DFT results

compound & case & method & remark & C_Q(¹⁷O) [MHz] \\
\hline
a-InGaZnO$_4$ & O atom (bonded to 2 Ga and 2 Zn; 2.44 Å from the defect) at an O vacancy (charge 0; the missing O was bonded to 1 In, 1 Ga and 2 Zn; nearest metals Ga at 1.8 Å, In at 2.3 Å, Zn at 2.5 Å, Zn at 2.5 Å and Zn at 3.2 Å) & HSE06 on r2SCAN geometries & such values missed their lab check; a learned potential made the glass & 3.13 \\